| Crystal | Symmetry | System | Functional | Remark | Result |
|---|---|---|---|---|---|
| MoSi2 (moly disilicide) | I4/mmm, tetragonal | phosphorus atoms randomly occupying silicon lattice sites, 3.2 defects per 100 lattice sites, i.e. 5% of the Si sublattice | PBEsol | - | theoretical density 6.37 g cm⁻³; volume change relative to the perfect crystal with the same number of lattice sites (uncertainty at least 0.5 percentage points) -0.2 % |
| solid In2(CH2SiMe3)4(OiPr)2 (CH2SiMe3 has SMILES C[Si](C)(C)[CH2-]) | - | molecular crystal, space group P-1, Z = 2 in the primitive cell | rev-vdW-DF2 | - | crystal density 1.341 g cm⁻³ |
| Sm-substituted m-phase HfO2 (P21/c) with a Sm cation fraction of 6.25% and a compensating O-vacancy fraction of 1.56% | - | no applied stress, one SQS realization with cell contents Hf30Sm2O63 | r2SCAN+rVV10 | - | calculated density 9.895 g cm⁻³; effective polar phonon wavenumber 339 1/cm |
| Ba-substituted m-phase ZrO2 (P21/c) with a Ba cation fraction of 6.25% and a compensating O-vacancy fraction of 3.12% | - | in-plane lattice fixed to the polar phase's (111) plane at -2% biaxial strain, most stable orientation of this phase, one Zr30Ba2O62 special quasirandom structure | r2SCAN+rVV10 | - | calculated density 5.914 g cm⁻³; effective polar phonon wavenumber 325 1/cm |
| monoclinic Hf0.5Zr0.5O2 (P21/c) alloyed with Ce at 12.5% of the metal sites | - | no applied stress, one SQS realization with cell contents Hf14Zr14Ce4O64 | r2SCAN+rVV10 | - | calculated density 7.789 g cm⁻³; effective polar phonon wavenumber 331 1/cm |
| tetragonal (P42/nmc) Hf0.5Zr0.5O2 with Ce on 12.5% of the cation sites | - | clamped to the polar phase's (111) plane at 0% biaxial strain, in its own lowest orientation, one quasi-random Hf14Zr14Ce4O64 cell | r2SCAN+rVV10 | the tetragonal cell is distorted, and is tetragonal only on average | calculated density 8.116 g cm⁻³; effective polar phonon wavenumber 226 1/cm |
| solid Mo(C8H11N)(CO)3 (C8H11N has SMILES CN(C)c1ccccc1) | - | hypothetical molecular crystal built by substitution into the Cr analogue's structure, P-1, 4 f.u. per primitive cell | rev-vdW-DF2 | - | crystal density 1.753 g cm⁻³ |
| Zn/Si co-substituted wurtzite GaN with cation-site fractions of 8.33% Zn and 8.33% Si | - | (0001) layer biaxially strained by 0%, one Ga40Zn4Si4N48 quasirandom cell, no configurational averaging | r2SCAN+rVV10 | - | calculated density 5.941 g cm⁻³; effective polar phonon frequency perpendicular to the c axis 551 1/cm; effective polar optical phonon frequency parallel to the c axis 528 1/cm |
| Zn/Zr co-substituted wurtzite AlN with cation-site fractions of 16.7% Zn and 16.7% Zr | - | no applied stress, one SQS realization with cell contents Al32Zn8Zr8N48 | r2SCAN+rVV10 | - | calculated density 4.245 g cm⁻³; effective polar phonon frequency perpendicular to the c axis 582 1/cm; effective polar optical phonon frequency parallel to the c axis 468 1/cm |
| Pca2_1 Hf0.5Zr0.5O2:Sc with 6.25% Sc on the cation sublattice and 1.56% compensating plus 1.56% uncompensated V_O on the O sublattice | - | no applied stress, one SQS realization with cell contents Hf15Zr15Sc2O62 | r2SCAN+rVV10 | - | calculated density 7.950 g cm⁻³; effective polar phonon wavenumber 310 1/cm |
| t-phase HfO2 (space group P42/nmc) with 50 cation% Zr | - | no applied stress, one SQS realization with cell contents Hf16Zr16O64 | r2SCAN+rVV10 | - | calculated density 8.328 g cm⁻³; effective polar phonon wavenumber 178 1/cm |
| t-phase Hf0.5Zr0.5O2 (space group P42/nmc) with 6.25 cation% Ge | - | in-plane lattice fixed to the polar phase's (111) plane at 0% biaxial strain, most stable orientation of this phase, one Hf15Zr15Ge2O64 special quasirandom structure | r2SCAN+rVV10 | - | calculated density 8.138 g cm⁻³; effective polar phonon wavenumber 194 1/cm |
| wurtzite AlN with Zn on 16.7% of the cation sites and Si on 16.7% of the cation sites | - | (0001) film at +2% biaxial strain, one quasi-random Al32Zn8Si8N48 cell | r2SCAN+rVV10 | - | calculated density 3.697 g cm⁻³; effective polar phonon frequency perpendicular to the c axis 600 1/cm; effective polar optical phonon frequency parallel to the c axis 579 1/cm |
| gadolinium-doped tetragonal Hf0.5Zr0.5O2 (space group P42/nmc) with Gd on 12.5% of its cation sites and compensating vacancies on 3.12% of its O sites | - | in-plane lattice fixed to the polar phase's (111) plane at -2% biaxial strain, most stable orientation of this phase, one Hf14Zr14Gd4O62 special quasirandom structure | r2SCAN+rVV10 | the tetragonal cell is distorted, and is tetragonal only on average; nearer to cubic than to tetragonal | calculated density 8.361 g cm⁻³; effective polar phonon wavenumber 268 1/cm |
| Ce-doped polar orthorhombic Hf0.5Zr0.5O2 (Pca2₁) with Ce on 6.25% of cation sites | - | (001) layer biaxially strained by -1%, one Hf15Zr15Ce2O64 quasirandom cell, no configurational averaging | r2SCAN+rVV10 | - | calculated density 8.278 g cm⁻³; effective polar phonon wavenumber 310 1/cm |
| B-substituted m-phase ZrO2 (P21/c) with a B cation fraction of 12.5% and a compensating O-vacancy fraction of 3.12% | - | no applied stress, one SQS realization with cell contents Zr28B4O62 | r2SCAN+rVV10 | - | calculated density 5.345 g cm⁻³; effective polar phonon wavenumber 370 1/cm |